Simulation summary

[r2SCAN with HSE06 band edges] 2H delafossite AgCoO2, S-on-O substitution (S_O), under the most favorable growth conditions for the defect: defect formation energy at the valence band maximum (q = 0) = 3.56 eV